We ran r2SCAN on the C atom occupying a grain-boundary interstice in hcp Ru, asymmetric 70° boundary, (10 -6 -4 1)/(8 -6 -2 -9) (site ranked 49 of 94 by stability with a machine-learned interatomic potential (1 = most stable), 0.99 solute atoms/nm²) and found that its shortest C–Ru interatomic distance is 1.99 Å, its q_Bader(C solute) is -0.89 e and its volume of the Voronoi polyhedron around the C solute is 8.4 Å^3.